{"compound": "MnFe14Ga", "space_group": "Cmmm", "method": "r2SCAN", "magnetisation μ_0M [T]": 2.41, "spin polarization at E_F [%]": -54}